crystal, system, theory, remark, hole effective mass mh* harmonically averaged over directions [m0]
alpha-LiH2N, "-4.5% biaxial strain in the (110) plane, other dimensions held", DFT-PBEsol, doubtful: two programs disagree under PBEsol, 4.061